Q: What does PBEsol give for Ir/Zr(0001) (single adatom, B step, triangular microfacet)?
A: The ΔE(terrace → step foot) is -0.609 eV.

Q: What does r²SCAN+rVV10 give for an isolated Fe adatom at a close-packed step edge of Ni(100)?
A: The ΔE(terrace → step foot) is -0.372 eV.

Task: estimate the PBEsol result for Ag/Ru(0001) (single adatom, B step, triangular microfacet).
Answer: ΔE(terrace → step foot) -0.450 eV

Task: estimate the r²SCAN+rVV10 result for Mn/Al(111) (single adatom, B step, triangular microfacet) (remark: the adatom is metastable, as it's lower once it enters or rearranges the surface).
Answer: ΔE(terrace → step foot) -0.946 eV

Q: What does RPBE give for a single Mg adatom at a square-microfacet (A-type) step on the Cu(111) surface?
A: The ΔE(terrace → step foot) is -0.432 eV.

Task: estimate the r²SCAN+rVV10 result for a single Pt adatom at a square-microfacet (A-type) step on the Ag(111) surface (remark: the adatom is metastable, as it's lower once it enters or rearranges the surface).
Answer: ΔE(terrace → step foot) -1.062 eV

Q: What does RPBE give for an isolated W adatom at a close-packed step edge of Ta(110)?
A: The ΔE(terrace → step foot) is -1.105 eV.

Q: What does RPBE give for a single Mg adatom at a B step (with a triangular microfacet) of Pt(111)?
A: The ΔE(terrace → step foot) is -0.613 eV.